DFT results

With GGA-PBEsol, we obtain for tetragonal TaRuCo2 (space group P4/mmm) a B0 of 283 GPa.